We ran r²SCAN+rVV10 on the Mg1 Sb2 Sn1 (110) surface (I4̄2d, no. 122) (terminated by Mg1 Sb2 Sn1 over Mg1 Sb2 Sn1) and found that its outer atoms move out from slab middle (Mg) is -0.51 Å and its outer atoms move out from slab middle (Sn) is -0.54 Å.

We ran PBE0 on a substitutional F impurity at the O site complexed with a substitutional Y impurity at the Zr site in ordered Hf₀.₅Zr₀.₅O₂ (Pc, no. 7) (long-range-ordered alloy) and found that its transition level above valence band (+1/0) is 0.85 eV.

We ran DFT-r2SCAN on the (210) surface of cubic perovskite SrCoO3 (Pm-3m) (ending in O (out of CoO2) over Sr (out of SrO) and CoO2 and, on the other side, ending in O (out of SrO) over CoO (out of CoO2) and SrO) and found that its mean surface energy is 1.03 J/m² and its mean tensile surface stress averaged over directions is 0.6 N/m.

When O on Cl's site in Na3OCl (Pm-3m) (in the growth that favours it most) is calculated with r²SCAN with HSE06 band edges, the formation energy with Fermi level at valence band top (charge 0) is 1.22 eV and the formation energy with Fermi level at valence band top (charge -1) is 2.62 eV.

We ran DFT-r2SCAN on the (110) surface of KInP2O7 (P21/c) (ending in O over half a plane of K2O2 and K) and found that its filled surface states above valence top is 0.80 eV, its empty surface states below conduction bottom is 0.32 eV and its tensile surface stress averaged over directions is 0.7 N/m.

When the Ag3 N5 O6 (110) surface (Cmc2₁, no. 36) (terminated by Ag over O) is calculated with DFT-r2SCAN, the tensile surface stress averaged over directions is 0.2 N/m.

When the Er1 Rh1 Sn1 (112̄0) surface (P6̄2m, no. 189) (terminated by 2 Sn over 3 Rh) is calculated with DFT-r2SCAN, the work function is 4.2 eV.

When Li on Zn's site in Zn(NH3)CO3 (Pna21) is calculated with r²SCAN+rVV10 with HSE06 band edges (remark: further charges may be stable), the zero phonon line (electron capture at charge 0) is 3.64 eV, the relaxation energy (electron capture at charge 0) is 1.53 eV, the mean phonon energy (electron capture at charge 0) is 107 meV, the classical barrier to nonradiative capture (electron capture at charge 0) is 0.73 eV, the emission peak if radiative (electron capture at charge 0) is 2.11 eV and the emission width at 300 K (electron capture at charge 0) is 0.97 eV.